Calculated properties

Calculations on an isolated sheet of MoTa₃Se₅S₃ with DFT (PBEsol) yield a density of states within about 0.4 eV of the Fermi level of 0.528 states/eV per atom and an energy of mixing from Mo4Se5S3 and Ta4Se5S3 as such sheets of 6.429 meV/atom. Calculations on NbTaN₂ (No. 164) with DFT (PBEsol) yield a lattice constant a of 2.899 Å, a lattice constant c of 5.831 Å, a density of 11.81 g/cm³, a mean distance to the nearest neighbour of 2.212 Å and a shortest distance between two atoms of 2.205 Å.